First-principles data

compound & space group & theory & remark & energy of formation [eV/atom] & observed \\
\hline
C14H24Si2 & C2/m & r2SCAN+D3(BJ) & - & -0.15 & - \\
K2H4FeS2O10 & P-1 & r2SCAN meta-GGA & - & -1.60 & - \\
rutile tungsten dioxide & - & WC & - & -1.97 & WO2 (monoclinic, P21/c): formation enthalpy -2.037 eV/atom (298 K) \\
Cu2CdSnTe4 & Pmm2 & r2SCAN meta-GGA & doubtful: it includes the strain energy of another functional's geometry & -0.25 & - \\
La8Bi2Te4SeS & C2/m & r2SCAN+SOC & doubtful: it includes the strain energy of another functional's geometry & -1.81 & - \\
Sr2Pt3LiAs4 & P-4m2 & mBEEF & doubtful: it includes the strain energy of another functional's geometry & -0.96 & - \\
Sr4Te3 & R-3m & r2SCAN meta-GGA & - & -1.70 & - \\
Li2SnF6 (lithium hexafluorostannate) & P321 & HSE06 hybrid DFT & doubtful: it includes the strain energy of another functional's geometry & -2.84 & - \\
Co4PtAl3 & P4mm & PET-OMat-S (machine-learned potential) & - & -0.32 & - \\
WPo3Se8 & R-3m & DFT-LDA & doubtful: it includes the strain energy of another functional's geometry & -0.06 & - \\
Ni2Co3Cu3Al2 & Pm & DFT-LDA & doubtful: it includes the strain energy of another functional's geometry & 0.08 & - \\
CuHf & Pm-3m & DFT-LDA & - & -0.10 & - \\
LuRuZn4 & F-43m & GGA-PBEsol & - & -0.30 & - \\
MgCoSn2O6 & R3 & HSE06 hybrid DFT & doubtful: it includes the strain energy of another functional's geometry & -1.86 & - \\
MnFe11Co4Pd2Ni2 & I4mm & BEEF-vdW & doubtful: it includes the strain energy of another functional's geometry & 0.02 & - \\
Sn3Bi6SbAs2 & C2/m & r2SCAN meta-GGA & - & 0.12 & - \\
RbPdF6 & R-3m & GGA-PBEsol & - & -1.61 & - \\
Ge4SPoTe2 & Fmm2 & vdW-DF-cx & - & -0.15 & - \\
VPd4Si5 & P3m1 & HSE06 hybrid DFT & - & -0.27 & - \\
VPd3 & P63/mmc & GGA-PBEsol & - & -0.27 & - \\
Pt6Ni5Si & Cmmm & HSE06 hybrid DFT & doubtful: it includes the strain energy of another functional's geometry & -0.46 & - \\
Sc5C3N & P63mc & PET-MAD-S 1.6+D3(BJ) (machine-learned potential) & - & -0.86 & - \\
Au5Li4 & I4/mmm & GGA-PBEsol & - & -0.41 & - \\
CdHg2ZnS4 & P3m1 & optPBE-vdW & - & -0.46 & - \\